DFT (PBEsol) gives a freestanding sheet of ordered In0.5Ga0.5S0.5Se0.5 (biaxially strained in plane by -1%) (remark: doubtful) a directional harmonic mean hole mass ⟨1/mh*⟩⁻¹ of 0.384 m_e. DFT (PBE) predicts that Pb2SO5 (space group C2/m, No. 12) (under uniaxial strain of -3% in the [010] direction) has a strain energy of 2.645 meV/atom and a longitudinal stress in uniaxial tension (+) or compression (−) of -1.735 GPa. DFT (PBEsol) gives fluorite-type Al2Cu (space group Fm-3m) (+1% biaxial strain in the (111) plane, other dimensions held) a nearest-neighbor distance averaged over all atoms of 2.488 Å, a shortest bond length from Cu to its first coordination sphere of 2.488 Å and a longest Cu bond length in the first coordination shell of 2.501 Å. DFT (PBEsol) predicts that HfZr2N3 (space group P-3m1) has a DOS within ~0.2 eV of EF of 0.304 states/eV per atom. mBJ gives HfSiC2 (space group R3m, No. 160) an electron band mass of 0.75 m_e. rev-vdW-DF2 predicts that PbGeO2 (space group Cm, No. 8) (at p = 4 GPa) has a cell volume per atom of 15.8 Å^3/atom. rVV10 predicts that GeBiSb3Te7 (space group P3m1) has a cell volume per atom of 33.5 Å^3/atom. vdW-DF-cx gives Ba3O2Se (space group I4/mmm, No. 139) a ΔHf of -2.44 eV atom⁻¹. DFT (PBE) gives a freestanding sheet of CoCl2 (biaxially strained in plane by +2.4%) a lowest Γ-point phonon frequency excluding acoustic modes (imaginary reported as negative) of 146.7 cm-1. DFT (PBE) gives O3-type NaCrO2 (at p = 5 GPa) a largest local spin magnetic moment μ_spin of 2.834 Bohr magnetons. rev-vdW-DF2 gives PbReSe4 (space group P3m1) (at 1.5 GPa) a theoretical VBM–CBM gap of 0.00 eV. DFT (PBEsol) predicts that ZrGeSi2O8 (space group C2) (-1.5% biaxial strain in the (100) plane) has a strain energy of 1.048 meV/atom and an average in-plane stress (tensile positive) of -0.344 GPa. DFT (PBE) predicts that La2Si3O9 (space group P63/m) (remark: doubtful) has an electron band mass of 1.84 m_e. DFT (PBEsol) predicts that matlockite-type SrFBr (space group P4/nmm) (+3.6% shear strain between [001] and [110]) has a directional harmonic mean hole mass ⟨1/mh*⟩⁻¹ of 1.215 m_e, a strain energy of 2.426 meV/atom and a shear stress τ of 1.015 GPa. r2SCAN meta-GGA predicts that YAlO3 (space group R-3c, No. 167) has a theoretical VBM–CBM gap of 5.72 eV. DFT (PBE) predicts that TiVO4 (space group Cmmm) (+2% biaxial strain in the (001) plane) has a spin polarization near the Fermi level of 99.24 %, a largest local spin magnetic moment μ_spin of 0.974 Bohr magnetons, a strain energy of 8.020 meV/atom and an average in-plane stress (tensile positive) of 6.312 GPa.